{"formula": "bare (110) face of tungsten", "case": "tetrakis(dimethylamido)hafnium adsorbed on a full inhibitor layer of methoxytrimethylsilane (bound by SiMe3(OMe) → SiC4H11O* + ½ H2; 2.7 per nm²), 1.48 nm² cell", "xc": "rev-vdW-DF2//r2SCAN+rVV10", "remark": "not checked against measurements", "molecular adsorption energy (negative if bound) [eV]": -0.51}
{"formula": "zinc-blende gallium antimonide", "case": "hydrogen interstitial (Hᵢ)", "xc": "HSE06", "remark": "an unsure finite-size correction; spin-orbit coupling matters here, and is left out", "(+/-) defect level above the top of the valence band [eV]": 0.45, "(+/-) defect level below the bottom of the conduction band [eV]": 0.43}